Y2Cu2Ga [Cmmm] | r2SCAN meta-GGA | mean density of states in a window of roughly ±0.2 eV centred on EF: 0.584 states/eV per atom
BaCu2Sb2 [P4/nmm], (100) slab, thickness t = 4.6 Å | DFT-LDA | mean density of states in a window of roughly ±0.2 eV centred on EF: 0.466 states/eV per atom
Co4Ni [C2/m], (100) slab, thickness t = 3.5 Å | MS-PBEl | mean density of states in a window of roughly ±0.2 eV centred on EF: 0.809 states/eV per atom | spin polarization ratio near the Fermi energy: -64.03 % | maximum local spin moment: 1.983 μB
TiRuRhZn, (110) surface slab, about 8 Å thick, with nickel in place of the outermost rhodium | mBEEF (remark: doubtful) | mean density of states in a window of roughly ±0.2 eV centred on EF: 0.597 states/eV per atom
Cu3Sn [P63/mmc], (0001) slab, thickness t = 6.4 Å | r2SCAN meta-GGA | mean density of states in a window of roughly ±0.2 eV centred on EF: 0.386 states/eV per atom
TaNb2CrN2 [P4/nmm], (100) surface, 6.1 Å film | r2SCAN meta-GGA | mean density of states in a window of roughly ±0.2 eV centred on EF: 0.752 states/eV per atom
Sc5CO5 [C2/m], (100) surface, 4.7 Å film | HSEsol | mean density of states in a window of roughly ±0.2 eV centred on EF: 0.167 states/eV per atom
Mo5Pt4 [I4/mmm] | DFT-LDA | mean density of states in a window of roughly ±0.2 eV centred on EF: 0.809 states/eV per atom
Sc5Cu4Al [P4/mmm] | HSE06 hybrid DFT | mean density of states in a window of roughly ±0.2 eV centred on EF: 0.521 states/eV per atom
Pt2Pd2Ni5 [C2/m] | r2SCAN meta-GGA | mean density of states in a window of roughly ±0.2 eV centred on EF: 1.100 states/eV per atom | spin polarization ratio near the Fermi energy: -73.25 % | maximum local spin moment: 0.964 μB
CrRh2 [P-62m], (10-10) slab, thickness t = 6.1 Å | DFT (PBEsol) | mean density of states in a window of roughly ±0.2 eV centred on EF: 1.562 states/eV per atom | spin polarization ratio near the Fermi energy: 19.37 % | maximum local spin moment: 2.206 μB
MgIn2Ga [I-4m2], (110) slab, thickness t = 4.4 Å | r2SCAN meta-GGA (remark: doubtful) | mean density of states in a window of roughly ±0.2 eV centred on EF: 0.462 states/eV per atom
Sr2AgAl [P21/m] | HSE12s | mean density of states in a window of roughly ±0.2 eV centred on EF: 0.519 states/eV per atom
Ta6W5Ru [Immm], (001) slab, thickness t = 13.6 Å | N12 | mean density of states in a window of roughly ±0.2 eV centred on EF: 0.694 states/eV per atom
Ti5Rh4Pt [P4/mmm], (110) surface, 8.2 Å film | r2SCAN meta-GGA | mean density of states in a window of roughly ±0.2 eV centred on EF: 0.998 states/eV per atom
Co4NiAl3 [R3m], (11-20) surface, 5.2 Å film | r2SCAN meta-GGA | mean density of states in a window of roughly ±0.2 eV centred on EF: 0.620 states/eV per atom | spin polarization ratio near the Fermi energy: -36.78 % | maximum local spin moment: 2.088 μB
Ti5V7 [P-3m1], (10-10) slab, thickness t = 4.3 Å | HSE06 hybrid DFT | mean density of states in a window of roughly ±0.2 eV centred on EF: 0.942 states/eV per atom
NbNi2Zn3 [P4/mmm], (110) slab, thickness t = 8.1 Å | HSE06 hybrid DFT | mean density of states in a window of roughly ±0.2 eV centred on EF: 0.399 states/eV per atom
Li2Ta3N5 [C2/m], (100) slab, thickness t = 9.7 Å | DFT (PBEsol) | mean density of states in a window of roughly ±0.2 eV centred on EF: 0.166 states/eV per atom
BaMgCu2 [R-3m], (11-20) surface, 6.8 Å film | r2SCAN meta-GGA (remark: doubtful) | mean density of states in a window of roughly ±0.2 eV centred on EF: 0.488 states/eV per atom
Ni4Al [Imma] | optPBE-vdW | mean density of states in a window of roughly ±0.2 eV centred on EF: 1.068 states/eV per atom | spin polarization ratio near the Fermi energy: -17.04 % | maximum local spin moment: 0.136 μB
BaCaZn [P4/nmm], (110) slab, thickness t = 8.1 Å | DFT (PBEsol) | mean density of states in a window of roughly ±0.2 eV centred on EF: 0.999 states/eV per atom
Sc2PtPd, (110) film, about 9 Å thick | mBEEF (remark: doubtful) | mean density of states in a window of roughly ±0.2 eV centred on EF: 0.562 states/eV per atom
MgSc3Ir2 [P4/mmm] | r²SCAN+SOC | mean density of states in a window of roughly ±0.2 eV centred on EF: 0.386 states/eV per atom
TiRhCu [I4mm], (110) surface, 8.9 Å film | r²SCAN+SOC | mean density of states in a window of roughly ±0.2 eV centred on EF: 0.790 states/eV per atom
HfZr3VN5 [I4mm], (110) surface, 6.7 Å film | r2SCAN meta-GGA (remark: not the ground state) | mean density of states in a window of roughly ±0.2 eV centred on EF: 0.256 states/eV per atom | spin polarization ratio near the Fermi energy: -5.23 % | maximum local spin moment: 1.644 μB
La3Al2Sn2 [Immm], (100) surface, 8.8 Å film | HSE06 hybrid DFT | mean density of states in a window of roughly ±0.2 eV centred on EF: 0.712 states/eV per atom
Pt3Si [Pnma], (001) slab, thickness t = 8.3 Å | r2SCAN meta-GGA | mean density of states in a window of roughly ±0.2 eV centred on EF: 0.575 states/eV per atom
Ru3CuAl2 [P-3m1] | HSE12s | mean density of states in a window of roughly ±0.2 eV centred on EF: 0.778 states/eV per atom
SrCuSn2, (001) surface slab, about 9 Å thick, with lead in place of the outermost tin | HSE12s | mean density of states in a window of roughly ±0.2 eV centred on EF: 0.386 states/eV per atom
Ag3Sn, (0001) surface slab, slab thickness of about 7 Å | DFT (PBEsol) (remark: doubtful) | mean density of states in a window of roughly ±0.2 eV centred on EF: 0.328 states/eV per atom
BaZnIn3 [I4mm], (100) slab, thickness t = 4.7 Å | HSE06 hybrid DFT | mean density of states in a window of roughly ±0.2 eV centred on EF: 0.456 states/eV per atom